DFT results

Calculations on RP Sr5Sn4O13 (SG Cmc2_1, σ = 0, a ≤ b on the ideal Ruddlesden-Popper cell, single domain, 0 K, constant-strain conditions) with PBEsol (remark: not checked against measurements) yield a lowest principal static permittivity of 15.0, a middle principal static permittivity of 15.6 and a highest principal static permittivity of 18.8.
With r2SCAN+rVV10 with PBEsol's Born charges and ε∞, we obtain for RP Ba4Ti3O10 ((001) film at +2% biaxial strain, space group Fmm2, the ideal Ruddlesden-Popper cell's axes a ≤ b, single domain at 0 K and fixed strain) (remark: this method missed its lab check) a lowest principal static permittivity of 22.5, a middle principal static permittivity of 28.7 and a highest principal static permittivity of 35.6.
With r2SCAN+rVV10 with PBEsol's Born charges and ε∞, we obtain for perovskite-type SrTiO3 in which barium replaces 4 of the strontium atoms and hafnium replaces 4 of the titanium atoms in 8 formula units (single special quasirandom structure, zero stress, SG Cc, pseudocubic a ≤ b ≤ c, monodomain, 0 K, clamped) (remark: this method missed its lab check; omits the quantum motion that keeps real SrTiO3 non-polar) a lowest principal static permittivity of 43.9, a middle principal static permittivity of 46.5 and a highest principal static permittivity of 58.2.